{"formula": "clean AlN(10-10)", "case": "surface Al atom (bonded to 3 N, and to F of the adsorbate; 0.1 Å below the adsorbate-free surface's top heavy atom) beside intact adsorbed hexafluorobutadiene, coverage 1.08 × 10¹⁴ cm⁻²", "xc": "HSE06 ΔSCF on r2SCAN+rVV10 geometries", "remark": "its lab check passed, but had no case like this; its calibration, in a metal, may not carry over; at best metastable, as a reacted form is lower", "Al 2p3/2 binding energy (referenced to the vacuum level of the adsorbate-free surface, calibrated to one measured line) [eV]": 78.21}
{"formula": "bare Al(111)", "case": "surface Al atom (bonded to 8 Al, and to Co of the adsorbate; 0.1 Å below the adsorbate-free surface's top heavy atom; one of 2 alike) beside the adsorbed product of the step CoCp2 → Co(C5H5)* + C5H5*, coverage 0.91 per nm²", "xc": "r2SCAN ΔSCF on r2SCAN+rVV10 geometries", "remark": "its lab check passed, but had no case like this; the product may have lower forms", "binding energy of the Al 2p3/2 photoemission line (zero at the Fermi level, calibrated using one measured line) [eV]": 72.27, "Al 2p3/2 CLS relative to the substrate component [eV]": -0.38, "Al 2p3/2 initial-state shift vs. the substrate line [eV]": -0.45, "final-state term of ΔE_B(Al 2p3/2) relative to the substrate peak [eV]": 0.07}